r2SCAN ΔSCF on r2SCAN+rVV10 geometries run on chlorinated monoclinic HfO2(-111), with 2.3 terminal Cl and 6.9 bridging Cl per nm², surface Hf atom (bonded to 5 O and 2 Cl; 2.3 Å below the surface's top heavy atom; one of 3 alike) (remark: its lab check passed, but had no case like this; its calibration, in a metal, may not carry over; less sure for a transition metal in a compound) finished: Hf 4f7/2 binding energy (referenced to the vacuum level, calibrated to one measured line) = 22.78 eV